Simulation summary

We ran r2SCAN meta-GGA on alpha-Sr2VO4 in #139 and found that its D_calc is 5.27 g/cm³, its decomposition energy ΔEd (compound minus competing phases) is -8 meV atom⁻¹, its cohesive energy is 5.85 eV atom⁻¹ and its electronic density of states at the Fermi level N(EF) is 0.26 per eV per atom.
We ran r2SCAN meta-GGA on HgCdSeS in I212121 and found that its B0 is 55 GPa.
When Sr4Ag3Zn in #25 is calculated with r2SCAN meta-GGA, the reflectance contrast between polarisations at 555 nm is 16 points.
When the (100) surface of Y2Co3Al9 in Cmcm (no spin) is calculated with r2SCAN meta-GGA, the γ_surf is 1.76 J m⁻².
We ran r2SCAN meta-GGA on the (112) surface of BeSiSb2 in #122 (remark: may be polar) and found that its γ_surf is 0.88 J m⁻².
We ran r2SCAN meta-GGA on CaRu2O6 in #162 and found that its calculated Eg^dir is 1.26 eV.
When LiAuS in #70 is calculated with r2SCAN+rVV10, the magnetic moment is 0.00 μB/atom.
We ran r2SCAN+rVV10 on InAs3Se6 in #11 and found that its D_calc is 5.34 g/cm³, its decomposition energy ΔEd (compound minus competing phases) is 23 meV atom⁻¹ and its cohesive energy is 3.05 eV atom⁻¹.